Simulation summary

[optB88-vdW] (110)-oriented MgTi2Nb surface (space group P4/mmm), 11.7 Å thin film: work function = 4.37 eV